Simulation summary

KIr2As2 [I4/mmm] by DFT-r2SCAN -> resistivity at 300 K 30 μΩ cm
HgSe2 [P3_121], temperature: 300 by r2SCAN+rVV10 -> lattice thermal conductivity in its best direction at 300 K by the Boltzmann equation in r2SCAN 1.16 W/(m K), mean lattice thermal conductivity with one isotope of each element at 300 K by the Boltzmann equation in r2SCAN 0.89 W/(m K), share of the heat-carrying phonons' scattering that is by four-phonon collisions at 300 K by the Boltzmann equation in r2SCAN 15.4 %, free path beyond which half of the heat is carried at 300 K by the Boltzmann equation in r2SCAN 22.0 nm, lattice thermal conductivity along a at 300 K by the Boltzmann equation in r2SCAN 0.75 W/(m K), lattice thermal conductivity along b at 300 K by the Boltzmann equation in r2SCAN 0.75 W/(m K)
Ti5SiSb2 [I4/mcm] by DFT-r2SCAN -> density 6.14 g/cm³, energy above competing phases -35 meV/atom, cohesive energy 4.85 eV/atom, states at Fermi level 0.79 per eV per atom
Sr2AlTa3O11 [R-3c] by DFT-r2SCAN -> density 7.65 g/cm³, energy above competing phases 50 meV/atom, cohesive energy 6.93 eV/atom
LiSiBS4 [I-4] by time-dependent r2SCAN -> main peak of electron energy loss by TDDFT 20.4 eV
hexagonal ErGaO3, (11-20) surface by DFT-r2SCAN -> surface energy 1.0 J/m²
NaCu2Ga8 [I4/mmm] by DFT-r2SCAN -> volume 17 Å³ per atom
Y3Ga4Se [R-3m], spin-orbit: if heavy by DFT-r2SCAN -> phonon-limited resistivity at 300 K along the best direction in r2SCAN, with any correction for spin-orbit coupling 33.76 μΩ cm, ratio of the highest to the lowest resistivity by direction in r2SCAN, with any correction for spin-orbit coupling 1.02, phonon-limited resistivity at 77 K by Ziman's formula in r2SCAN, with any correction for spin-orbit coupling 5.82 μΩ cm, rise of the phonon-limited resistivity with temperature at 300 K in r2SCAN, with any correction for spin-orbit coupling 0.356 % per K, Drude lifetime of the electrons at 300 K 12.4 fs, plasma energy in r2SCAN 3.40 eV
Ti3Pt3GaGeSi [Cm], (30-1) surface by DFT-r2SCAN -> surface energy 1.7 J/m²
Si2Te3 (silicon telluride) [Cm], (001) surface by DFT-r2SCAN -> surface energy 0.0 J/m²
CaHgSe2 [R-3m] by DFT-r2SCAN -> formation energy -1.1 eV per atom
NaLiBaGa2O2N2 [P2/m] by DFT (LDA) -> volume 12 Å³ per atom
hexagonal close-packed xenon by r2SCAN+rVV10 -> formation energy -0.2 eV per atom
Lu4Sb3Se [Cmmm], spin-orbit: if heavy by the bands' velocities (r2SCAN, with PBEsol's spin-orbit correction) -> plasma energy in r2SCAN 3.80 eV
KMg2BiSe [P21/c], (101) surface by r2SCAN+rVV10 -> surface energy 0.5 J/m²
SrMnO3 [Pm-3m] by DFT-HSE06 -> net magnetic moment 0.0 μB per atom